Computed values

[HSE06 on r2SCAN geometries] amorphous InGaZnO4, O atom (bonded to 2 In and 1 Ga; 3.49 Å from the defect) at an O vacancy holding one H (charge -1; as H on metal; the missing O was bonded to 3 In and 1 Ga; nearest metals In at 1.6 Å, In at 1.8 Å, In at 2.2 Å, Zn at 3.5 Å and Ga at 3.6 Å) (remark: such values missed their lab check; a learned potential made the glass; metals trap two of the electrons, and in HSE06 such forms are almost never as stable as charge +1): ¹⁷O C_Q = 5.39 MHz